Computed values

GaZn₃Mg₂ (Fmmm)
functional: r2SCAN
nearest neighbours (Zn–Zn): 2.48 Å
nearest neighbours (Zn–Ga): 2.51 Å
nearest neighbours (Mg–Zn): 2.93 Å
nearest neighbours (Mg–Ga): 2.95 Å

In₂YBa (P4/mmm)
functional: r2SCAN
nearest neighbours (In–In): 3.25 Å
nearest neighbours (Y–In): 3.26 Å
nearest neighbours (Ba–In): 3.70 Å

UHgLiCl₆ (P312)
functional: r2SCAN+rVV10
nearest neighbours (U–Cl): 2.53 Å
nearest neighbours (Li–Cl): 2.56 Å
nearest neighbours (Hg–Cl): 3.48 Å

Zn₄Pt₅Co (P4/mmm)
functional: r2SCAN
nearest neighbours (Co–Pt): 2.64 Å
nearest neighbours (Pt–Zn): 2.66 Å

Ti6IrP2 (P-62m)
functional: r2SCAN
nearest neighbours (Ti–Ir): 2.49 Å
nearest neighbours (Ti–P): 2.56 Å

RbK2AgO2 (Pnnm)
functional: r2SCAN
nearest neighbours (Ag–O): 2.02 Å
nearest neighbours (K–O): 2.57 Å
nearest neighbours (Rb–O): 2.99 Å

Nb₆C₂N (P-3m1)
functional: r2SCAN
nearest neighbours (Nb–C): 2.17 Å
nearest neighbours (Nb–N): 2.17 Å

NiTlRbCl₆ (P312)
functional: r2SCAN+U+rVV10
nearest neighbours (Ni–Cl): 2.42 Å
nearest neighbours (Tl–Cl): 2.60 Å
nearest neighbours (Rb–Cl): 3.23 Å